Simulation summary

Within BLYP, ordered Hf0.5Ti0.5Mo [P2/m] (at 6 GPa) is found to have a volume of 17.2 Å3/atom.

Within SevenNet-0 (machine-learned potential), Pd6GeSi2 [P-62m] (uniaxial [11-20] strain of +0.5%) is found to have a volume of 15.0 Å3/atom.